{"formula": "palladium(II) disulfate (PdS₂O₇)", "sg": "I4/m, tetragonal", "case": "(310) facet", "xc": "r2SCAN+rVV10", "surface formation energy [J/m2]": 0.1}